Simulation summary

DFT (r2SCAN) run on Ru5Si3 in Pbam, orthorhombic finished: ΔEf = -0.46 eV per atom
DFT (r2SCAN) run on AgHfS6Ti2 in P-31m, trigonal finished: ΔEf = -1.42 eV per atom
r²SCAN+rVV10 run on Al2H9Li3 in P6_3/m, hexagonal finished: calculated density = 0.74 g cm⁻³, E_compound − E_competing phases = 94 meV atom⁻¹, cohesive energy per atom = 2.57 eV per atom
r²SCAN, harmonic run on Ge2Ir in Fm-3m, cubic finished: r2SCAN wavenumber of the lowest Γ-point optical phonon (negative when imaginary) = 165 1/cm, highest Γ-point phonon frequency without LO-TO splitting (r2SCAN) = 169 1/cm, DFT (r2SCAN) frequency of the lowest-lying period-doubling lattice mode (imaginary taken as negative) = 50 1/cm, frequency of the leading phonon instability in r²SCAN (negative, 0 if no mode is unstable) = 0 1/cm, r²SCAN maximum phonon frequency ω_max = 219 1/cm, phonon DOS centroid (r2SCAN) = 141 1/cm
DFT (r2SCAN) run on BaMo3O18Sr8 in P1, triclinic finished: ΔEf = -2.87 eV per atom
DFT (r2SCAN) run on Ba2FGaHfO5 in I4mm, tetragonal finished: modulus of elasticity in shear = 80 GPa, elastic modulus (E) = 202 GPa
DFT (r2SCAN) run on MoN2Sc(10-12) surface in P6_3/mmc, hexagonal finished: surface formation energy = 0.99 J/m2
hybrid DFT (HSE06) run on ordered Ga0.25Al0.75Te in P3m1, trigonal finished: calculated direct gap Eg^dir = 2.05 eV, calculated band gap including spin-orbit coupling = 1.24 eV
DFT (r2SCAN) run on YTaC2 in Pnma, (201) surface finished: surface formation energy = 2.10 J/m2
DFT (r2SCAN) run on B4Bi2Sc2Zr in P-3m1, trigonal finished: magnetization M = 0.00 μ_B/atom
r²SCAN+rVV10 run on Ag3SbTe4 in C2/m, monoclinic, neutral Sb vacancy (V_Sb) finished: total magnetic moment change ΔM upon vacancy formation = 0.00 Bohr magnetons
DFT (r2SCAN) run on Al2HfRu3 in P-3m1, trigonal finished: modulus of elasticity in shear = 89 GPa, elastic modulus (E) = 234 GPa
DFT (r2SCAN) run on As23BeMg11SbSi12(100) surface in P1, triclinic finished: surface formation energy = 0.84 J/m2
DFT (r2SCAN) run on Ru2ScV(212) surface in P4/mmm, tetragonal finished: WF = 3.56 eV
DFT (r2SCAN) run on Co3MnSi6 in Immm, orthorhombic finished: bulk modulus = 223 GPa
r²SCAN+rVV10 run on ordered In0.5GaAl0.5O3 in Pna2_1, orthorhombic finished: volume per atom = 10.7 A^3/atom
hybrid DFT (HSE06) run on hexagonal GaInO3 finished: smallest vertical energy difference, up to 5 eV, between the electron band and the next band near the conduction band edge in HSE06 = 1.89 eV
r²SCAN+rVV10 run on B2AsPS6 in R3 finished: magnetization M = 0.00 μ_B/atom
DFT (r2SCAN) run on Nb4O5(110) surface in I4/m, tetragonal (remark: perhaps lowered by a distortion) finished: surface formation energy = 0.82 J/m2
the study of a defect (r²SCAN+rVV10, against HSE06's band edges, with one trapped carrier's self-interaction removed) run on ordered CdIn1.2Al0.8S4 in I-4, tetragonal, Na substitutional on Cd (Na_Cd) finished: defect formation energy for a midgap Fermi level, minimized over the allowed atomic chemical potentials = 0.69 eV
the Bethe-Salpeter equation (on r²SCAN's bands, from HSE06's gap) run on normal spinel magnesium orthostannate, gap: HSE06 finished: first bright exciton energy (based on the HSE06 gap) = 3.42 eV
r²SCAN+U run on O25Ti4W6 in I-4, tetragonal finished: ΔEf = -2.52 eV per atom
DFT (r2SCAN) run on As8P6Pt4Rh3 in P2_1/c, monoclinic finished: ΔEf = -0.62 eV per atom
hybrid DFT (HSE06) run on ordered Mg0.8Zn0.2O in R-3m, rhombohedral finished: volume per atom = 9.4 A^3/atom